DFT results

compound  case  theory  remark  lowest principal elastic dipole moment at charge 0 (positive sign: defect expands the lattice) [eV]  middle principal value of the elastic dipole tensor P_ij at q = 0 (positive = expands the crystal) [eV]  largest principal value of the elastic dipole tensor in charge state 0 (positive for lattice expansion) [eV]
sapphire (Al2O3)  Al-site Pb, charge-state-specific ground-state geometry  HSE06  the supercell may bias an open shell's anisotropy; not checked against measurements  18.3  28.3  28.3